the P + Ga system (two neutral atoms in free space) (collision treated classically, repulsive wall only, lowest state found, as a function of relative translational energy) was studied in scalar-relativistic ωB97M-V (remark: not checked against measurements), where its transport cross-section σtr at E = 100 eV equals 3.10 Å², its transport cross-section σtr at E = 300 eV equals 1.83 Å², its transport cross-section σtr at E = 1000 eV equals 0.951 Å² and its transport cross-section σtr at E = 3000 eV equals 0.445 Å².